Compound; Symmetry; Case; Functional; Remark; Result
C atom in an interstitial site of the asymmetric 64° (8 -9 1 12)/(3 2 -5 -18) GB in hcp Ru; -; site 21 of 106, sorted from most to least stable with an ML potential, 0.8 solute atoms nm⁻²; PBEsol + Landauer transport; the same calculation in r2SCAN missed its lab check on pure metals' clean boundaries; "specific resistance added to the clean boundary's -0.001 fΩ m²; specific resistance 0.690 fΩ m²; mean electron reflection probability (incident from the (8 -9 1 12) grain) 53.3 %; mean electron reflection probability (incident from the (3 2 -5 -18) grain) 55.2 %; Landauer conductance per area 0.7858 ×10¹⁵ S/m²"
gas-phase dissociative ionization e⁻ + SeH(NHMe) → SeH⁺ + NHMe + 2 e⁻; -; -; CCSD(T)//ωB97X-D3(BJ); not checked against measurements; thermochemical threshold energy at 0 K 11.95 eV
hydroxylated monoclinic ZrO2(-111), with 4.5 bridging OH per nm²; -; "surface O atom (bonded to Zr, and to Zr of the adsorbate; accepting an H bond from O; 0.4 Å above the adsorbate-free surface's top heavy atom) beside the adsorbed product of the step O-Zr(NEtMe)3* + H2O → O-Zr(NEtMe)2(OH)* + HNEtMe (earlier: Zr(NEtMe)4 binds at O-H and loses NEtMe as HNEtMe), coverage 0.75 per nm²"; r2SCAN ΔSCF on r2SCAN+rVV10 geometries; "its lab check passed, but had no case like this; the product may have lower forms"; "core-level O 1s binding energy (from the vacuum level of the adsorbate-free surface, calibrated to one measured line) 534.47 eV; core-level O 1s binding-energy shift (relative to the substrate's own line) -0.19 eV; initial-state part of the O 1s shift (relative to the substrate's own line) -0.19 eV; final-state (screening) part of the O 1s shift (relative to the substrate's own line) 0.00 eV"
perovskite SrTiO3 with 1 Sr substituting for Ti and 1 O vacancy per 8 formula units; -; lowest-energy configuration found, zero stress, space group P1; r2SCAN+rVV10; not checked against measurements; "share of O in the valence band edge 0.94; share of Sr in the valence band edge 0.05; share of Ti in the conduction band edge 0.90; share of O in the conduction band edge 0.08"
amorphous multicomponent oxide with In, Ga and Zn cations in a mole ratio of 1:1:2; -; "In atom (bonded to 6 O; 2.91 Å from the defect) at interstitial H (charge +1; as a hydroxyl; nearest metals Ga at 2.4 Å, Zn at 2.5 Å, Zn at 2.6 Å, Zn at 2.8 Å and Ga at 2.9 Å)"; DFT-r2SCAN; "not checked against measurements; a learned potential made the glass; without the cell's charged background, about 0.2 eV higher per unit of positive charge; with the core hole its sign may differ"; "initial-state In 1s binding-energy shift (relative to its element's mean in the defect-free film) 0.05 eV; initial-state In 1s binding-energy shift (relative to the same atom without the defect) 0.29 eV"
the reaction Si3H8* → SiH3SiHSiH3* + H* on Ru/Si-terminated CsCl-type RuSi(110) precovered with 1.2 dmbd per nm²; -; 1.7 nm² cell, dmbd: 2,3-dimethylbutadiene; harmonic transition-state theory on r2SCAN+rVV10//rev-vdW-DF2; "the same calculation in rev-vdW-DF2 missed its lab check on clean surfaces' barriers; an adsorbate has partly split; it may split as it lands; the surface itself rearranges"; "log10 of the forward rate constant in s⁻¹ (200 °C) 4.4; log10 of the forward rate constant in s⁻¹ (300 °C) 5.8; log10 of the forward rate constant in s⁻¹ (400 °C) 6.8"
amorphous In-Ga-Zn oxide (In:Ga:Zn = 3:1:2); -; "In atom (neighbours O at 2.08, 2.10, 2.20, 2.21, 2.26 and 2.38 Å; nearest metal Zn at 3.11 Å; 2.81 Å from the defect) at interstitial H (charge +1; as a hydroxyl; nearest metals Ga at 2.4 Å, In at 2.6 Å, In at 2.6 Å, Zn at 2.7 Å and In at 2.8 Å)"; DFT-r2SCAN; "such values missed their lab check, which had only other elements; a learned potential made the glass"; "quadrupole coupling C_Q of ¹¹⁵In 213 MHz; field-gradient asymmetry η 0.27"
elementary step *BOC(CF3)(CHC(CF3)(O)) → *hfac + *B over Rh(111); -; hfac: hexafluoroacetylacetonate; rev-vdW-DF2; -; "B-O distance in the transition state (breaking bond) 1.99 Å; magnitude of the transition state's imaginary frequency (rigid slab) 112 cm-1; net Bader charge on the adsorbate in the transition state -0.66 e; zero-point correction to the forward barrier -0.06 eV"
dissociative electron attachment to gas-phase BCl(OH)2 yielding B(OH)2⁻ + Cl; -; -; B2GP-PLYP-D3(BJ)//ωB97X-D3(BJ); not checked against measurements; thermochemical threshold energy at 0 K 4.73 eV
HfCp(NMe2)3 adsorbed on amorphous SiO2 with 2.1 OSiMe3 and 2.1 OH per nm²; -; not dissociated, surface concentration 0.69E14 cm-2; HSE06-D3//r2SCAN+rVV10; "not checked against measurements; one small patch, and a learned potential made the glass; the surface is metastable, as it has a lower form"; adsorption energy (negative if bound) -0.90 eV
4H-silicon carbide; P63mc, #186; Ti_{i} center, 4H polytype, charge 0, spin 1, about Cs symmetry, nucleus: Si with 4 C at 1.80 to 1.98 Å and 1 Ti at 2.20 Å, 2.2 Å from the atom with the most spin; DFT-HSE06; "the ground state is unsure; the isotropic part lacks core polarization"; "principal ²⁹Si hyperfine value (smallest in size) 12.7 MHz; principal ²⁹Si hyperfine value (middle in size) 15.0 MHz; principal ²⁹Si hyperfine value (largest in size) 15.8 MHz"
rutile TiO2 with 1 Be for Ti and 2 interstitial H in 16 formula units; -; lowest arrangement found, stress-free, space group P1, the ideal rutile cell's axes a ≤ b; DFT (LDA); "the same calculation in PBEsol on the r2SCAN+rVV10 structure missed its lab check; the rutile cell is partly reconstructed; the rutile cell can't hold a distortion that may lower it"; "optical permittivity along a 6.74; optical permittivity along b 6.82; optical permittivity along c 7.88"
N on O's site in amorphous In-Ga oxide (In:Ga = 1:5); -; at an O site originally bonded to Ga at 1.85 Å, Ga at 1.86 Å, In at 2.18 Å; DFT-r2SCAN; "a learned potential made the glass; not checked against measurements, and a related check on crystals missed; a single hole may be bound too weakly; one site in one model"; "transition level below conduction band (+1/0) 0.54 eV; transition level below conduction band (0/-1) 0.32 eV; transition level above valence band (+1/0) 1.14 eV; transition level above valence band (0/-1) 1.36 eV"
ferroelectric o-phase (Pca21) Hf0.5Zr0.5O2 (001) layer between two grounded Ti-terminated TiN (111) contacts; -; 8 cation planes thick, ordered alloy, rock-salt TiN strained to fit the film, abrupt single-domain model, polarization counted from cubic fluorite, polarized from bottom to top, with one O vacancy between cation planes 6 and 7 from the bottom, on a site that is threefold in the bulk, one per 79 Å², neutral cell, planes counted from the interface that the polarization points away from; r2SCAN+rVV10; "not checked against measurements; the film became distorted at an interface"; "density of states at the Fermi level in cation plane 7 0.089 per eV per cation; density of states at the Fermi level in cation plane 8 0.33 per eV per cation"
AuIn2; Fm-3m; r2SCAN structure; DFT-r2SCAN; -; "ballistic conductance per area (across the (001) plane) 0.666 ×10¹⁵ S/m²; ballistic conductance per area (across the (110) plane) 0.667 ×10¹⁵ S/m²; ballistic conductance per area (across the (111) plane) 0.691 ×10¹⁵ S/m²"
reaction Ti(NH3)(Cp)* → Ti(Cp)* + NH3* on N/Ti-terminated TiN(100); -; -; rev-vdW-DF2; the saddle has no imaginary mode on a rigid slab; "Ti-N distance in the transition state (breaking bond) 3.17 Å; net Bader charge on the adsorbate in the transition state 0.43 e; zero-point correction to the forward barrier 0.00 eV"